DFT results

With r²SCAN ΔSCF, we obtain for a defect pair of a vacancy on the O sublattice and Y replacing Hf in hafnon (HfSiO4) (charge -1, atom: Hf with 7 O at 2.09 to 2.26 Å, 2.3 Å from the defect) (remark: such values missed their lab check, which had only other elements; the frozen core may make Hf's shifts 10 to 20% too large) a Hf 4f XPS chemical shift relative to the defect-free host of -0.66 eV, an initial-state contribution to the Hf 4f core-level shift relative to the perfect crystal of -0.40 eV and a final-state term of the Hf 4f CLS (referenced to the defect-free bulk) of -0.26 eV. With r2SCAN meta-GGA, we obtain for an O atom (bonded to 3 In and 1 Ga at 1.94 to 2.30 Å) in amorphous multicomponent oxide with In, Ga and Zn cations in a mole ratio of 4:1:1 (defect-free quenched configuration #6) (remark: such values missed their lab check; a learned potential made the glass) a ¹⁷O quadrupolar coupling constant C_Q of -2.38 MHz and an asymmetry η_Q of the quadrupole coupling tensor of 0.43. With r²SCAN+rVV10, we obtain for P on the Mo site at the coincidence interface between the (110) face of tetragonal MoSi2 and two graphene layers (substituting for Mo 1.6 Å from the interface plane, one solute atom per 0.71 nm², matched at 4:13 surface cells, rotated by 13.9°, graphene strained by 2.1% and 1.8%) (remark: not checked against measurements; an idealized interface, with no sites tried inside the graphene) an E_seg vs. substitutional solute in bulk MoSi2 (E_seg < 0: segregation favored) of -4.23 eV. With HSE06 hybrid DFT, we obtain for a polar-face SiO2/4H-SiC structure with one Si atom near the interface replaced by C (1.3 Å inside the a-SiO2 layer, measured from interface 2 with the C-face (000-1) of 4H-SiC, site bonded to 4 O atoms) (remark: one site in one model; involves a charge that breaks a bond of the interface's own; this method missed its lab check) an A_iso(C-13) at the site of maximum spin density, q = -1 of 112.2 MHz. Calculations on an O atom (neighbours Zn at 1.90 Å (which has 3 O), Zn at 1.99 Å (4 O), Zn at 2.03 Å (5 O), In at 2.40 Å (5 O); 2.14 Å from the defect) at an O vacancy with one H 3.8 Å away (charge 0; as H on metal; the missing O was bonded to 2 In and 1 Zn; the metals nearest to the vacant site are Zn at 1.6 Å, Ga at 1.8 Å, Zn at 2.2 Å, Zn at 3.1 Å and In at 3.1 Å) in amorphous In-Ga-Zn oxide (In:Ga:Zn = 2:1:2) with LAK on r²SCAN geometries (remark: a learned potential made the glass; this form is never the stable one in HSE06) yield a s-like net spin within the atom's PAW radius of 0.004 electrons and an α minus β p-electron population in the atom's PAW sphere of 0.059 electrons. Calculations on zb-GaN:Ca,Sn with Ca on 25% and Sn on 25% of cation sites (relaxed lattice parameters and positions (zero stress), one Ga24Ca12Sn12N48 SQS, no configurational averaging) with r²SCAN+rVV10 (remark: the same calculation in HSE06 missed its lab check) yield a computed bandgap (counting any defect levels) of 0.42 eV. Calculations on an O atom (bonded to 1 In and 3 Zn at 1.94 to 2.10 Å) in amorphous In-Zn-O with In:Zn = 1:2 (defect-free quenched configuration #6) with r2SCAN meta-GGA (remark: such values missed their lab check; a learned potential made the glass) yield a ¹⁷O quadrupolar coupling constant C_Q of -1.62 MHz and an asymmetry η_Q of the quadrupole coupling tensor of 0.51. Calculations on the reaction Cu(P(CH3)3)Cp(g) + 1/3 (CH3)2NNH2(g) → Cu(s) + CpH(g) + P(CH3)3(g) + 1/3 CH3NCH2(g) + 1/6 N2(g) with ωB97M(2) with measured sublimation enthalpies (remark: the same calculation in ωB97M-V missed its lab check) yield an enthalpy change of the reaction at 298 K of 0.31 eV. Calculations on the band of the Al-F stretch of F bonded to Al and Mo (mixed with the Mo-F stretch of F bonded to Mo; the higher in wavenumber of 2 such; one mode per cell) at the reacting site after the step MoF6 → MoF5* + F* on pristine Al(111) slab (cell area 1.1 nm²) with DFT (PBEsol) (remark: such values missed their lab check in r2SCAN+rVV10; the product may have lower forms) yield an ω_harm of 559 cm-1. With r2SCAN meta-GGA, we obtain for a Ga atom (with a share of the trapped electrons; neighbours O at 1.83, 1.88 and 1.95 Å; nearest metal In at 2.63 Å; 2.48 Å from the defect) at an O vacancy (charge 0; the missing O was bonded to 1 In, 1 Ga and 1 Zn; nearest metals Zn at 2.1 Å, In at 2.3 Å, Ga at 2.5 Å, Ga at 2.6 Å and Zn at 3.2 Å) in amorphous multicomponent oxide with In, Ga and Zn cations in a mole ratio of 3:2:1 (remark: not checked against measurements; a learned potential made the glass; with the core hole its sign may differ) an initial-state contribution to the Ga 1s binding energy shift from the average over Ga atoms in the defect-free film of 0.23 eV and an initial-state gallium 1s core-electron binding energy minus that of the same atom without the defect of 0.14 eV. With r²SCAN on r²SCAN+rVV10 geometries, we obtain for a surface O atom (bonded to Mo of the adsorbate; accepting an H bond from O; 2.0 Å above the adsorbate-free surface's top heavy atom) beside reacted MoF6 (turned into F6MoO (with O from the slab, on Zn)) on hydroxylated wurtzite ZnO(10-10) with 3.0 terminal OH, 3.0 bridging OH and 3.0 H2O per nm² (adsorbed at a surface density of 0.75 × 10¹⁴ per cm²) (remark: other products may be lower) a ground-state QTAIM charge of O of -0.78 e. With r²SCAN+rVV10, we obtain for (0001)-oriented wurtzite Al0.67Sc0.33N between shorted (111)-oriented platinum electrodes (8 cation planes thick, ordered alloy with zigzag chains of the rarer cation, fcc Pt strained to fit the film, abrupt single-domain model, polarized from bottom to top, with one added N atom in the layer of cation plane 5 from the bottom, one per 55 Å², neutral cell, planes counted from the interface that the polarization points away from) (remark: not checked against measurements) a mean net Bader charge on the cations of cation layer 7 of 2.23 e and a mean net Bader charge on the cations of cation layer 8 of 2.19 e.